- Al₉Tl₃N₂ (space group P3̄m1): HSE06 formation energy 0.16 eV per atom
- stannite Cu₂ZnSiTe₄ (space group I4̄2m): r2SCAN formation energy -0.23 eV per atom
- Hf2Zr4RuSn2 (space group Amm2): MS-PBEl formation energy -0.47 eV per atom
- Pt₃Ni (space group P4/mmm): vdW-DF-cx (remark: doubtful: it includes the strain energy of another functional's geometry) formation energy -0.05 eV per atom
- Cs₂TeCl₂Br₄ (space group I4/mmm): r2SCAN formation energy -1.42 eV per atom
- HfTi₂PdNi₃P₄ (space group Pm): vdW-DF (remark: doubtful: it includes the strain energy of another functional's geometry) formation energy -0.82 eV per atom
- Ti₂NbHfSi₄ (space group Pmmm): MACE-MPA-0 (machine-learned potential) formation energy -0.46 eV per atom
- Rh5Cu3 (space group Cmmm): r2SCAN formation energy 0.10 eV per atom
- BaYPd₄ (space group F4̄3m): LDA (remark: doubtful: it includes the strain energy of another functional's geometry) formation energy -0.60 eV per atom
- AgSbF4 (space group Pmn21): PBEsol formation energy -1.82 eV per atom
- SiSeS (space group Pm): MACE-MPA-0 (machine-learned potential) (remark: doubtful: it includes the strain energy of another functional's geometry) formation energy -0.56 eV per atom
- MgCu₂HfTe₄ (space group I4̄2m): TM formation energy -0.31 eV per atom